When a randomly mixed alloy of Ti0.256Zr0.744S2 in P-3m1, trigonal is calculated with hybrid DFT (HSE06), the lowest direct bandgap Eg^dir at the computed k-points is 2.35 eV and the calculated Eg bowing factor is 0.35 eV.
We ran hybrid DFT (HSE06) on a randomly mixed alloy of Bi2O2Te0.875Se0.125 in I4/mmm, tetragonal and found that its lowest direct bandgap Eg^dir at the computed k-points is 1.77 eV and its calculated Eg bowing factor is -0.56 eV.